Simulation summary

zinc-blende aluminum phosphide [F$\bar{4}$3m] by GFN1-xTB (tight binding) => Voigt–Reuss–Hill shear modulus 37.87 GPa, E$_{Hill}$ 96.12 GPa, C$_{11}$ 102.6 GPa, C$_{12}$ 52.73 GPa, C$_{44}$ 50.13 GPa, VRH Poisson's ratio 0.269
ordered Cd$_{0.5}$Hg$_{0.25}$Zn$_{0.25}$Te [P3m1] by Stillinger-Weber (force field) => Voigt–Reuss–Hill shear modulus 18.57 GPa, E$_{Hill}$ 49.06 GPa, C$_{11}$ 75.14 GPa, C$_{12}$ 34.79 GPa, C$_{13}$ 30.14 GPa, C$_{33}$ 71.33 GPa
Zr$_{3}$Si$_{3}$N$_{8}$ [R3] by PET-OMat-S+D3(BJ) (machine-learned potential) => Voigt–Reuss–Hill shear modulus 74.61 GPa, E$_{Hill}$ 192.4 GPa, C$_{11}$ 234.2 GPa, C$_{12}$ 94.98 GPa, C$_{13}$ 96.23 GPa, C$_{33}$ 344.4 GPa
In$_{3}$Ga$_{2}$AlP$_{6}$ [Cm] by PET-MAD-S 1.6+D3(BJ) (machine-learned potential) => Voigt–Reuss–Hill shear modulus 37.74 GPa, E$_{Hill}$ 96.59 GPa, VRH Poisson's ratio 0.280, empirical-model Hv 5.699 GPa, longitudinal sound speed in the polycrystalline material 5.384 km/s, shear sound speed (polycrystalline) 2.977 km/s